Calculated properties

formula; space group; case; method; energy at which optical absorption first reaches 10 per micrometre [eV]; optical reflectivity at a wavelength of 589 nm [%]; refractive index at 589 nm; 589 nm extinction coefficient; refractive index at 193 nm; 193 nm extinction coefficient
HfZr2GeO8; I4/mmm; -; DFT (r2SCAN); 4.731; 17.87; 2.439; 0.228; 2.736; 0.726
Pb4GaTaO8; Cmmm; on the lattice of Ba4GaTaO8; hybrid DFT (HSE06); 3.510; 20.11; 2.626; 0.000; 2.604; 1.884
Ag2CdSiS2Se2; C2; -0.8% biaxial strain in the (001) plane; hybrid DFT (HSE06); 3.398; 19.52; 2.577; 0.111; 2.243; 1.459
CdGeZn2O4; P2/m; -; hybrid DFT (HSE06); 2.879; 20.33; 2.642; 0.000; 1.840; 1.469